Computed values

Within PBEsol, Ca3Pd4Sn2 (#12) is found to have a formation energy from the elements of -0.7 eV atom⁻¹.

In6Bi2SbSe3 (#12) was studied in BEEF-vdW, where its formation energy from the elements equals -0.2 eV atom⁻¹.

Experiment gives WO3 (P21/c) a formation enthalpy of -841 kJ/mol (298 K). monoclinic WO3 (P21/c) was studied in r2SCAN (remark: doubtful: it includes the strain energy of another functional's geometry), where its formation energy from the elements equals -2.3 eV atom⁻¹.

Nb5Se4 (I4/m) was studied in HSE06 (remark: doubtful: it includes the strain energy of another functional's geometry), where its formation energy from the elements equals -0.8 eV atom⁻¹.